Calculated properties

r²SCAN predicts that Tb$_2$RhSi$_3$ in P6$_3$/mmc has an ε$_2$ at 0.5 eV excluding the intraband (Drude) term of 32, an ε$_2$ at 0.75 eV excluding the intraband (Drude) term of 36, an ε$_2$ at 1 eV excluding the intraband (Drude) term of 21, an ε$_2$ at 1.25 eV excluding the intraband (Drude) term of 17, an ε$_2$ at 1.5 eV excluding the intraband (Drude) term of 20 and an ε$_2$ at 2 eV excluding the intraband (Drude) term of 21.
r²SCAN predicts that Sr$_2$AgAu$_6$Zn in C2/m has an ε$_2$ at 3 eV excluding the intraband (Drude) term of 6.2 and an ε$_2$ at 5 eV excluding the intraband (Drude) term of 4.5.
r²SCAN gives LaCuAuGa2 in Imm2 an ε$_2$ at 0.5 eV excluding the intraband (Drude) term of 59, an ε$_2$ at 0.75 eV excluding the intraband (Drude) term of 51, an ε$_2$ at 1 eV excluding the intraband (Drude) term of 35, an ε$_2$ at 1.25 eV excluding the intraband (Drude) term of 30, an ε$_2$ at 1.5 eV excluding the intraband (Drude) term of 28 and an ε$_2$ at 2 eV excluding the intraband (Drude) term of 15.
r2SCAN+rVV10 predicts that La$_6$GeSe$_2$S$_3$ in C2/m has an ε$_2$ at 0.5 eV excluding the intraband (Drude) term of 48, an ε$_2$ at 0.75 eV excluding the intraband (Drude) term of 12, an ε$_2$ at 1 eV excluding the intraband (Drude) term of 5.5, an ε$_2$ at 1.25 eV excluding the intraband (Drude) term of 4.0, an ε$_2$ at 1.5 eV excluding the intraband (Drude) term of 4.3 and an ε$_2$ at 2 eV excluding the intraband (Drude) term of 5.4.
r²SCAN gives Ag$_3$Au$_4$In$_2$ in C2/m an ε$_2$ at 0.5 eV excluding the intraband (Drude) term of 85, an ε$_2$ at 0.75 eV excluding the intraband (Drude) term of 27, an ε$_2$ at 1 eV excluding the intraband (Drude) term of 15, an ε$_2$ at 1.25 eV excluding the intraband (Drude) term of 12, an ε$_2$ at 1.5 eV excluding the intraband (Drude) term of 12 and an ε$_2$ at 2 eV excluding the intraband (Drude) term of 8.9.
r²SCAN gives AgAu$_4$Zn$_2$Si in R$\bar{3}$m an ε$_2$ at 3 eV excluding the intraband (Drude) term of 6.5 and an ε$_2$ at 5 eV excluding the intraband (Drude) term of 4.5.
r²SCAN gives Fe$_5$Ge in Cmmm an ε$_2$ at 3 eV excluding the intraband (Drude) term of 15 and an ε$_2$ at 5 eV excluding the intraband (Drude) term of 6.9.
r²SCAN gives W$_2$NiIr in Pmm2 an ε$_2$ at 0.5 eV excluding the intraband (Drude) term of 63, an ε$_2$ at 0.75 eV excluding the intraband (Drude) term of 59, an ε$_2$ at 1 eV excluding the intraband (Drude) term of 44, an ε$_2$ at 1.25 eV excluding the intraband (Drude) term of 36, an ε$_2$ at 1.5 eV excluding the intraband (Drude) term of 25 and an ε$_2$ at 2 eV excluding the intraband (Drude) term of 22.
r²SCAN predicts that Y$_3$Ir$_2$AuZn$_3$ in P$\bar{6}$2m has an ε$_2$ at 3 eV excluding the intraband (Drude) term of 16 and an ε$_2$ at 5 eV excluding the intraband (Drude) term of 7.1.
r²SCAN gives Sc6Ag5Zn in Immm an ε$_2$ at 3 eV excluding the intraband (Drude) term of 8.1 and an ε$_2$ at 5 eV excluding the intraband (Drude) term of 6.7.
r²SCAN predicts that Ca$_2$Rh$_3$Si in P6$_3$/mmc has an ε$_2$ at 0.5 eV excluding the intraband (Drude) term of 55, an ε$_2$ at 0.75 eV excluding the intraband (Drude) term of 57, an ε$_2$ at 1 eV excluding the intraband (Drude) term of 41, an ε$_2$ at 1.25 eV excluding the intraband (Drude) term of 33, an ε$_2$ at 1.5 eV excluding the intraband (Drude) term of 27 and an ε$_2$ at 2 eV excluding the intraband (Drude) term of 19.
r²SCAN predicts that Sc$_3$ZrNi$_2$ in Pmc2$_1$ has an ε$_2$ at 3 eV excluding the intraband (Drude) term of 16 and an ε$_2$ at 5 eV excluding the intraband (Drude) term of 7.4.